Crystal & Symmetry & System & Method & Remark & Result \\
\hline
aqueous [Ir(C6H5N3)(H2O)5]³⁺ & - & octahedral, singlet, ligand bound by 1 ring N, protonated at ring N; ligand, in any protonation state: benzotriazole & ωB97M-V/SMD//B3LYP-D4 with no outer waters & - & Wiberg bond order of the Ir–N(ring) bond 0.53; Ir–O$_w$ Wiberg bond index (min) 0.32; highest WBI among the Ir–H2O bonds 0.39 \\
4H-SiC & P63mc & Cl on C's site next to interstitial H, on the quasi-cubic site of C, net spin 0 μB at charge +2 and 1 μB at charge +1 & HISS & such barriers missed their lab check, and real ones can be far lower & Marcus hole-capture barrier, q = +1 1.52 eV \\
rutile tin(IV) oxide & - & complex of a Zn atom occupying a Sn lattice site and a Sb atom occupying a Sn lattice site ($\mathrm{Zn_{Sn}}$–$\mathrm{Sb_{Sn}}$), charge 0, spin 1/2, about Cs symmetry, nucleus: Zn with 6 O at 2.05 to 2.27 Å, part of the defect, 2.27 Å from the atom with the most spin & DFT-HSE06 & the isotropic part lacks core polarization & smallest-magnitude principal value of the ⁶⁷Zn hyperfine tensor -4.49 MHz; ⁶⁷Zn principal hyperfine coupling constant (intermediate in magnitude) -4.79 MHz; largest-magnitude principal value of the ⁶⁷Zn hyperfine tensor -5.20 MHz \\
hydrogen loss from adsorbed HCHO (HCHO* → HCO* + H*) on the Ru(0001) slab carrying 1.9 preadsorbed C5H4Me groups per nm² & - & 1.59 nm² cell & rev-vdW-DF2 & not checked against measurements; an adsorbed state may be short-lived & energy of reaction with all species adsorbed separately -0.51 eV \\
amorphous mixed oxide of indium, gallium and zinc in the atomic proportions 1:3:6 & - & Zn atom (with a share of the trapped electrons; neighbours O at 1.94, 1.95 and 2.01 Å; nearest metal In at 2.56 Å; 3.58 Å from the defect) at interstitial H (charge -1; as a hydroxyl; nearest metals Zn at 2.3 Å, Zn at 2.4 Å, Ga at 2.6 Å, Zn at 2.6 Å and In at 3.0 Å) & HSE06 ΔSCF on r2SCAN geometries & not checked against measurements; a learned potential made the glass; metals trap two of the electrons, and in HSE06 such forms are almost never as stable as charge +1; includes a lasting rearrangement of the glass; without the cell's charged background, about 0.2 eV higher per unit of positive charge & XPS chemical shift ΔE$_b$ of the Zn 2p level relative to its mean in the defect-free film -0.37 eV \\
CH$_2$OH(ads) → HCHO(ads) + H(ads) on ε-TaN(10$\bar{1}$1) (N termination) & - & - & harmonic transition-state theory on optB88-vdW//rev-vdW-DF2 & the same calculation in rev-vdW-DF2 missed its lab check on barriers & decadic logarithm of the forward rate coefficient in s⁻¹ at 200 °C 9.5; decadic logarithm of the forward rate coefficient in s⁻¹ at 300 °C 10.0; decadic logarithm of the forward rate coefficient in s⁻¹ at 400 °C 10.4; log10 of the backward rate constant in site⁻¹ s⁻¹ at 300 °C and unit coverages -6.7 \\
adsorbate-free Pd(111) surface & - & ordered monolayer of the thiol C8H18S (R-SH → RS* + ½ H2, R = octyl), 3.81 molecules per nm², 1 per cell & optB88-vdW on rev-vdW-DF2 geometries & not checked against measurements; r2SCAN+rVV10's magnetism here may be an artefact & grafting energy per molecule from the vapour onto the ungrafted surface (favourable when negative) -2.46 eV \\
GaN(0001) with 0.75 ML Cl (relative to top-layer Ga) & - & reaction Ga* + Cl* + CH3OH(g) → Ga(OCH3)* + HCl(g) at a top Ga atom (originally bonded to 3 N and 2 Cl), 1.05 nm² cell & RPBE//r2SCAN+rVV10 & not checked against measurements; the polar slab has an unscreened field & ΔE$_{uptake}$ of the ligand 0.25 eV \\
amorphous InGaZnO$_4$ surface at a coverage of 6.9 OH per nm² & - & surface Zn atom (bonded to 4 O; 2.6 Å below the adsorbate-free surface's top heavy atom) beside intact adsorbed HF, coverage 0.86 per nm² & r2SCAN+rVV10 & one small patch, and a learned potential made the glass; the surface is metastable, as it has a lower form; at best metastable, as a reacted form is lower; a bond of the surface opens & minimum Zn–O bond length 1.89 angstrom; length of the longest zinc–oxygen bond 2.02 angstrom \\
reaction in which aqueous acid, as H$_3$O⁺, hydrolyzes the Zr–N bond of a Zr(OH)$_3$-NH$_2$ cluster mimicking an oxidized zirconium nitride surface & - & 3 further explicit waters, etchant at 1 mol/L, hydrolysis & ωB97M-V/C-PCM//B3LYP-D4 & this method missed its lab check; the metal has fewer neighbors than in many solids, so may react far more easily than its film; the metal may hold too few waters; ωB97M-V's barriers on metals are below measured ones & largest free energy barrier at 25 °C measured from the reactants or any preceding minimum 53.0 kJ/mol; log₁₀(k$_{TST}$/s⁻¹) per bond (25 °C, [etchant] = 1 M) 3.5 \\
beta-Ga2O3 & C2/m & C on O's site next to Zn on Ga's site, in its lowest form at each charge & DFT-HSE06 & the pair may not be bound; its two charges lie on unlike sites or axes; not checked against measurements & acceptor ionization energy (0/-1) 3.04 eV; rate of change with pressure of E$_T$ − E$_V$ for the (0/-1) level 6 meV/GPa; pressure coefficient of the depth of the (0/-1) charge transition level below the conduction band edge 40 meV/GPa \\
amorphous InZnO_x (In/Zn = 1/1) & - & O atom (bonded to 1 In and 2 Zn at 1.86 to 2.07 Å), defect-free, quenched sample 7 & DFT-r2SCAN & such values missed their lab check; a learned potential made the glass & ¹⁷O C_Q 5.16 MHz; quadrupolar asymmetry parameter η$_Q$ 0.45 \\
substrate-free Hf$_{0.5}$Zr$_{0.5}$O$_2$ film 6 cation layers thick, cut parallel to the (111) plane of the monoclinic P21/c crystal & - & Hf and Zr in alternate planes, bare, doped with 1 Ge for Hf per 49 Å² cell, dopants in the second cation layer & r2SCAN+rVV10 & this method missed its lab check & energy change on moving Ge from the film's middle to the site, negative if favorable -0.412 eV per Ge \\
B-N bond hydrolysis of B(NH$_2$)$_2$-NHB(NH$_2$)$_2$ (BN cluster model) in water & - & 3 further explicit waters, in pure water, associative path & ωB97M-V/C-PCM//B3LYP-D4 & this method missed its lab check; in ωB97M-V/SMD it lies below a neighboring minimum, so is no barrier from that side & ΔG of TS2 vs. separated reactants (H transfer, 25 °C) 57.0 kJ/mol; Gibbs energy ΔG of transition state 3 (hydrogen transfer step) with respect to infinitely separated reactants at 25 °C 61.9 kJ/mol \\
rutile TiO2 & P42/mnm & Ru on Ti's site, charge +3, spin 1/2, about Cs symmetry, nucleus: Ru with 6 O at 1.74 to 2.13 Å, part of the defect and with the most spin & PBEsol on HSE06 geometries & not checked against measurements & ¹⁰¹Ru NQCC (eQV_zz/h) 263 MHz \\
AlCTi$_2$ & P6$_3$/mmc & vacancy-mediated Fe diffusion, on Al's site, paired with a vacancy of Al & RPBE on r2SCAN geometries & the same calculation in r2SCAN missed its lab check; diffusion in real samples may be far faster & diffusion activation energy at the equilibrium vacancy concentration, bulk Al reference 3.44 eV \\
In$_2$O$_3$ with an amorphous structure & - & O atom (bonded to 4 In; 3.89 Å from the defect) at an O vacancy holding one H (charge +1; as H on metal; the missing O was bonded to 4 In; nearest metals In at 1.9 Å, In at 2.2 Å, In at 2.2 Å, In at 2.7 Å and In at 3.4 Å) & HSE06 on r2SCAN geometries & such values missed their lab check; a learned potential made the glass & ¹⁷O C_Q -2.77 MHz \\
ZrSiO4 & I41/amd & La on Zr's site, charge +1, spin 1, about C1 symmetry, nucleus: Zr with 8 O at 2.05 to 2.31 Å, 2.11 Å from the atom with the most spin & DFT-HSE06 & the defect's images may have set the spin's place; the isotropic part is numerically unsure by about 3 MHz; the isotropic part lacks core polarization & zirconium-91 principal hyperfine coupling (smallest in magnitude) 5.04 MHz; zirconium-91 principal hyperfine coupling (intermediate in magnitude) 5.39 MHz; ⁹¹Zr principal hyperfine coupling constant of largest magnitude 5.90 MHz \\
SiHCl$_2$ on the Si-terminated (111) surface of CoSi$_2$ precovered with 5.4 Co/nm² & - & 1.12 nm² cell & rev-vdW-DF2 & this method missed its lab check on clean surfaces & E$_{form}$ (ref. HCl(g), SiH$_4$(g), H$_2$(g)) -3.86 eV; E$_{ads}$ − E$_{ads}$(clean surface), positive if weaker -1.23 eV \\
monoclinic (P21/c) ZrO2 with N on 3.12% of the anion sites and compensating vacancies on 1.56% of the O sites & - & clamped to the polar phase's (111) plane at 0% biaxial strain, in its own lowest orientation, Zr32O61N2 cell & r2SCAN+rVV10 & not checked against measurements; the monoclinic phase is strongly distorted & ΔE relative to the polar Pca2_1 film 42.5 meV per formula unit \\
near-interface O vacancy with incorporated NH in model 2 of the a-SiO$_2$/a-InGaZnO$_4$ stack & - & 0.5 Å into the amorphous InGaZnO4 from interface 1 & HISS & one site in one model; includes a wider rearrangement of the stack; a lower structure may be missing; the passivant doesn't stay bonded at the defect; an unsure charge correction; not checked against measurements & BE w.r.t. free NH radical (E$_F$ at amorphous InGaZnO$_4$ VB maximum, positive = bound) 8.86 eV \\
2H-molybdenum(IV) telluride & P6$_3$/mmc & Co interstitial defect ($\mathrm{Co_{i}}$) & r2SCAN+rVV10 with HSE06 band edges & a lower state may be missing & highest stable defect charge state 1 e; minimum stable charge state -1 e \\
titanium-doped R3m InGaZnO$_4$ with a dopant concentration of 3.1×10²¹ cm⁻³ (25% of the zinc sites) & - & crystal with Ga and Zn in separate layers, periodic array of neutral dopants, at the undoped r2SCAN lattice, site symmetry m, no spin-orbit coupling & LAK on r2SCAN geometries & not checked against measurements; another form is close in energy, and other methods may prefer it & E$_F$ − E$_C$ (undoped host with the same number of electrons in jellium) 1.961 eV \\
α-quartz silicon(IV) oxide & - & complex of a P atom occupying a Si lattice site and a Mg atom occupying a Si lattice site ($\mathrm{P_{Si}}$–$\mathrm{Mg_{Si}}$), net spin 1 μB at charge 0 and 0 μB at charge -1 & HISS & such values missed their lab check & vertical emission energy for radiative electron capture at charge state 0 4.41 eV; vertical optical ionization energy, electron to the conduction band, initial charge state -1 7.43 eV; E$_{em}$ for hole capture at q = -1 (vertical, if radiative) 1.54 eV; E$_{opt}$ (vertical), hole photoionization to the valence band from charge 0 4.57 eV \\